Simulation summary

According to DFT-PBEsol, Cr-site Ni in magnesium chromite (I41/amd, tetragonal) (1-in-8 replacement) has a substitution energy of 2.95 eV. According to DFT-HSE06, Ga-site Zn (site 2 of 2) in In2Ga2S3Se3 (R3, rhombohedral) (with 12.5% zinc) has a calculated largest gap near E_F of 0.389 eV and a calculated E_LUMO − E_HOMO of 0.000 eV. According to DFT-HSE06, Ni substituting for Pt (next to 3 Mg and 6 Sn) in MgPtSn (P-62m) (1 in 9) has a density of states N(E) averaged over approximately E_F ± 0.4 eV of 0.278 states/eV per atom. According to BEEF-vdW, Te-site Cl (next to 1 Cd and 3 Hg) in Cd3Hg2SeTe4 (R3m, rhombohedral) (1-in-16 replacement) has a substitution energy of -0.58 eV.